According to r2SCAN with independent particles and HSE06's gap, at long wavelengths, Pb2TiO4 in P42/mbc, tetragonal has a static birefringence Δn (IPA) of 0.030 and a n(0) (IPA) of 2.36.
At the r2SCAN with independent particles and HSE06's gap, at long wavelengths level, FrH in Pm-3m shows a static birefringence Δn (IPA) of 0.000 and a n(0) (IPA) of 1.87.
According to r2SCAN+U with independent particles and r2SCAN+U's gap, at long wavelengths, cubic perovskite strontium manganese trioxide has a static birefringence Δn (IPA) of 0.001 and a n(0) (IPA) of 2.96.
At the r2SCAN with independent particles and G0W0's gap, at long wavelengths level, Ti3O3N2 in Cmcm, orthorhombic shows a static birefringence Δn (IPA) of 0.281 and a n(0) (IPA) of 2.60.
According to r2SCAN+U with independent particles and r2SCAN+U's gap, at long wavelengths, NbMoO4 in I41md, tetragonal has a static birefringence Δn (IPA) of 0.117 and a n(0) (IPA) of 2.59.
According to r2SCAN with independent particles and HSE06's gap, at long wavelengths, wulfenite (lead molybdenum oxide) in I41/a, tetragonal has a static birefringence Δn (IPA) of 0.081 and a n(0) (IPA) of 2.27. Experiment gives PbMoO4 (I41/a) a size of the birefringence of 0.12 (wulfenite, single crystal, at 589 nm) and a refractive index of 2.38 (at 633 nm, higher of two principal indices).
At the r2SCAN with independent particles and HSE06's gap, at long wavelengths level, Y5Si3N9 in Cmce, orthorhombic shows a static birefringence Δn (IPA) of 0.065 and a n(0) (IPA) of 2.42.
According to r2SCAN with independent particles and HSE06's gap, at long wavelengths, Y2Zr3N6 in C2/m, monoclinic has a static birefringence Δn (IPA) of 0.087 and a n(0) (IPA) of 2.85.
At the r2SCAN+rVV10 with independent particles and HSE06's gap, at long wavelengths level, Zn3Ga2Te4 in Pmm2 shows a static birefringence Δn (IPA) of 0.087 and a n(0) (IPA) of 3.09.
At the r2SCAN+U with independent particles and r2SCAN+U's gap, at long wavelengths level, copper(I) orthovanadate (Cu3VO4) in I-42m, tetragonal shows a static birefringence Δn (IPA) of 0.044 and a n(0) (IPA) of 2.74.
According to an independent-particle absorption spectrum (r2SCAN+rVV10, shifted to HSE06's gap), digallium pentatelluride (Ga2Te5) in C2/m, monoclinic has a static birefringence Δn (IPA) of 0.913, a polarization anisotropy of the absorption onset of 0.28 eV, a n(0) (IPA) of 3.58, an IPA optical dielectric constant of 12.81, a photovoltaic efficiency limit for an absorber thickness of 50 nm of 9.1 % and a theoretical energy of the absorption threshold above the fundamental gap of 0.44 eV.
At the r2SCAN+rVV10 with independent particles and HSE06's gap, at long wavelengths level, Li2V2SeS3 in Pmc21, orthorhombic shows a static birefringence Δn (IPA) of 0.980 and a n(0) (IPA) of 3.39.